Computed values

Compound & Space group & Functional & Shear modulus [GPa] & Tensile modulus [GPa] & Poisson's ratio ν & ρ [g/cc] & Bulk modulus [GPa] & Universal elastic anisotropy index & lab value \\
\hline
Ga4Mg4La3 & Immm & r²SCAN & 42.4 & 102 & 0.20 & 4.95 & 55.4 & 0.34 & - \\
IrZn13 & C2/m & r²SCAN & 47.3 & 124 & 0.31 & 8.63 & 108 & 0.57 & - \\
CuSc4N3 & P63/mmc & r²SCAN & 91.3 & 227 & 0.24 & 4.52 & 147 & 0.26 & - \\
Ga2ZnCu5 & P4/mmm & r²SCAN & 37.9 & 104 & 0.38 & 8.71 & 140 & 16 & - \\
LiUO2(PO4)·4H2O & P4/n & r2SCAN+rVV10 & 16.5 & 42.8 & 0.30 & 3.47 & 33.3 & 3.0 & - \\
In2Au2Ni3 & R-3m & r²SCAN & 28.8 & 80.7 & 0.40 & 12.1 & 135 & 0.90 & - \\
C2H8Li2N8O8 & C2/c & r2SCAN+rVV10 & 14.8 & 39.0 & 0.32 & 1.94 & 31.1 & 4.6 & - \\
PdSe & R3m & r²SCAN & 33.2 & 89.7 & 0.35 & 8.01 & 102 & 0.31 & PdSe (P42/m): density = 7.8 g/cm³ \\
C9H16B9CoP2 & P-1 & r2SCAN+rVV10 & 6.0 & 15.3 & 0.27 & 1.59 & 11.0 & 0.72 & - \\
Al3AgLa3Si2 & P-62m & r²SCAN & 28.6 & 75.9 & 0.33 & 5.34 & 71.6 & 5.7 & - \\
Ba2Mn3Bi2O2 & I4/mmm & r²SCAN & 33.2 & 82.3 & 0.24 & 7.19 & 51.2 & 0.45 & - \\
Pt5Rh2Ni & Fmmm & r²SCAN & 98.2 & 260 & 0.32 & 17.7 & 243 & 0.49 & - \\